Computed values

NiAs-type MnSe, (11-24) facet by r²SCAN => ionization potential 5.01 eV
chalcopyrite ZnGeAs2, (110) facet by r²SCAN => ionization potential 5.18 eV
rock-salt CsF in Fm-3m, (100) surface by r2SCAN+rVV10 => ionization potential 5.70 eV
ZnGaAsS in R3m, (11-20) surface by r2SCAN+rVV10 => ionization potential 5.54 eV
Mg3MoN4 in I-42m, (110) surface by r²SCAN => ionization potential 5.78 eV
Ca4ZrN4 in P-1, triclinic, (01-1) facet by r2SCAN+rVV10 => ionization potential 2.51 eV
ZnInAsSe in P-4m2, tetragonal, (001) facet by r2SCAN+rVV10 => ionization potential 4.75 eV
RbNa2P in Pmmn, orthorhombic, (011) facet by r2SCAN+rVV10 => ionization potential 2.29 eV